{"formula": "BaFeAl3", "sg": "Pm-3m", "case": "Cu substituting for Fe, 1 in 7", "xc": "DFT (PBEsol)", "ΔE_sub [eV]": 1.32}